| Compound | Symmetry | Functional | Shear modulus [GPa] | Modulus of elasticity [GPa] |
|---|---|---|---|---|
| orthorhombic Ba1 O4 Zn3 | Cmc21 | r2SCAN | 41 | 108 |
| Cs4Cu6O5 | P31m | r2SCAN+U | 8 | 21 |
| InGa3N4 | I-42m | r2SCAN | 93 | 239 |
| InV7O18 | P1 | r2SCAN+U | 10 | 25 |
| rock salt HgPo | - | r2SCAN+rVV10 | 17 | 46 |
| monoclinic Cu2 I2 In2 Te3 | C2 | r2SCAN+rVV10 | 15 | 38 |
| orthorhombic Be3 N4 W1 | Pmn21 | r2SCAN | 116 | 290 |
| Rb4FeCrO8 | Pmn21 | r2SCAN+U | 15 | 37 |